With r²SCAN, we obtain for Ba2TbWO6 (Fm-3m) a theoretical density of 7.92 g/cm3 and an energy above the convex hull of competing phases of 8 meV atom⁻¹.
With r²SCAN, we obtain for Ti2CuSi2 (C2/m) a theoretical density of 5.06 g/cm3, an energy above the convex hull of competing phases of 33 meV atom⁻¹, a cohesive energy of the solid of 5.15 eV/atom and an electronic density of states at the Fermi level N(EF) of 0.51 per eV per atom.
Calculations on Al4C2SeS (I-4) with rev-vdW-DF2 yield a theoretical density of 3.15 g/cm3 and an energy above the convex hull of competing phases of 8 meV atom⁻¹.
With r²SCAN, we obtain for HfMoP (P-62m) a theoretical density of 10.83 g/cm3, an energy above the convex hull of competing phases of -76 meV atom⁻¹, a cohesive energy of the solid of 6.16 eV/atom and an electronic density of states at the Fermi level N(EF) of 0.33 per eV per atom.
With r2SCAN+rVV10, we obtain for Sc7V9O24 (P1) a theoretical density of 4.41 g/cm3, an energy above the convex hull of competing phases of 32 meV atom⁻¹ and a cohesive energy of the solid of 6.76 eV/atom.
Calculations on HfMoTc (Cmcm) with r2SCAN+rVV10 yield a theoretical density of 11.96 g/cm3, an energy above the convex hull of competing phases of 100 meV atom⁻¹, a cohesive energy of the solid of 6.72 eV/atom and an electronic density of states at the Fermi level N(EF) of 0.86 per eV per atom.
Calculations on Sc2Cu17 (R-3m) with r²SCAN yield a theoretical density of 7.94 g/cm3, an energy above the convex hull of competing phases of 39 meV atom⁻¹, a cohesive energy of the solid of 3.97 eV/atom and an electronic density of states at the Fermi level N(EF) of 0.47 per eV per atom.
With r2SCAN+rVV10, we obtain for KSn2Se3 (P-3m1) a theoretical density of 5.11 g/cm3, an energy above the convex hull of competing phases of 54 meV atom⁻¹, a cohesive energy of the solid of 3.37 eV/atom and an electronic density of states at the Fermi level N(EF) of 0.93 per eV per atom.
Calculations on Bi3InO6 (R-3) with r²SCAN yield a theoretical density of 8.41 g/cm3, an energy above the convex hull of competing phases of 59 meV atom⁻¹ and a cohesive energy of the solid of 4.00 eV/atom.
Calculations on Pd3Te2 (R32) with r²SCAN yield a theoretical density of 8.86 g/cm3, a cohesive energy of the solid of 3.77 eV/atom and an electronic density of states at the Fermi level N(EF) of 0.335 per eV per atom. In the lab, Pd3Te2 (Rh3Te2 type, Cmcm) shows a density of 9.87 g/cm³ (X-ray density, X-ray diffraction).
With r²SCAN, we obtain for Sc5AsSe4 (Immm) a theoretical density of 5.01 g/cm3, an energy above the convex hull of competing phases of 20 meV atom⁻¹, a cohesive energy of the solid of 5.10 eV/atom and an electronic density of states at the Fermi level N(EF) of 0.54 per eV per atom.
With r2SCAN+rVV10, we obtain for KHoO2 (R-3m) a theoretical density of 6.29 g/cm3 and an energy above the convex hull of competing phases of -164 meV atom⁻¹. When it is measured, the density is 6.15 g/cm³ (α-NaFeO2 type, X-ray density).